Calculations on Heusler Ni₂LiGe with r²SCAN yield a mean Bader basin volume V_Bader of Li of 2.8 Å3, a mean Bader basin volume V_Bader of Ni of 13.2 Å3 and a mean Bader basin volume V_Bader of Ge of 15.1 Å3. With r²SCAN, we obtain for orthorhombic ordered Ta₀.₂₅Nb₀.₇₅W₀.₅Mo₁.₅ (space group Immm) a mean Bader basin volume V_Bader of Ta of 16.0 Å3, a mean Bader basin volume V_Bader of Nb of 14.5 Å3, a mean Bader basin volume V_Bader of W of 18.2 Å3 and a mean Bader basin volume V_Bader of Mo of 16.7 Å3. Calculations on monoclinic BaCeP₂O₈ (space group C2) with r²SCAN yield a mean Bader basin volume V_Bader of Ba of 24.6 Å3, a mean Bader basin volume V_Bader of Ce of 15.3 Å3, a mean Bader basin volume V_Bader of P of 2.8 Å3 and a mean Bader basin volume V_Bader of O of 15.6 Å3. With r²SCAN, we obtain for tetragonal Zn₂KCs₂F₇ (space group I4/mmm) a mean Bader basin volume V_Bader of Cs of 32.3 Å3, a mean Bader basin volume V_Bader of K of 17.9 Å3, a mean Bader basin volume V_Bader of Zn of 8.6 Å3 and a mean Bader basin volume V_Bader of F of 13.9 Å3. With r²SCAN, we obtain for HfPtIn (space group P-62c) a mean Bader basin volume V_Bader of Hf of 14.4 Å3, a mean Bader basin volume V_Bader of Pt of 24.7 Å3 and a mean Bader basin volume V_Bader of In of 18.3 Å3. Calculations on tetragonal AgBaTeF (space group P4/nmm) with r2SCAN+rVV10 yield a mean Bader basin volume V_Bader of Ag of 21.5 Å3, a mean Bader basin volume V_Bader of Ba of 25.1 Å3, a mean Bader basin volume V_Bader of Te of 36.5 Å3 and a mean Bader basin volume V_Bader of F of 14.8 Å3. With r²SCAN, we obtain for orthorhombic Al₃NiMo₁₂ (space group Pmmm) a mean Bader basin volume V_Bader of Mo of 16.7 Å3, a mean Bader basin volume V_Bader of Ni of 13.0 Å3 and a mean Bader basin volume V_Bader of Al of 8.4 Å3. With r²SCAN, we obtain for monoclinic BaB₄O₆F₂ (space group Cc) a mean Bader basin volume V_Bader of Ba of 25.5 Å3, a mean Bader basin volume V_Bader of B of 1.4 Å3, a mean Bader basin volume V_Bader of O of 15.9 Å3 and a mean Bader basin volume V_Bader of F of 16.4 Å3.